First-principles data

hydroxylated wurtzite ZnO(0001) with a bridging OH density of 5.6 × 10¹⁴ cm⁻², surface O atom (bonded to H and 2 Zn; accepting an H bond from O; 0.1 Å above the adsorbate-free surface's top heavy atom) beside the adsorbed product of the step O-H* + Hf(NMe2)4 → O-Hf(NMe2)3* + HNMe2, coverage 0.92 per nm²
functional: r2SCAN ΔSCF on r2SCAN+rVV10 geometries
remark: its lab check passed, but had no case like this; the slab has an unscreened polarization field; the product may have lower forms
screening component of the substrate-referenced oxygen 1s binding-energy shift: 0.98 eV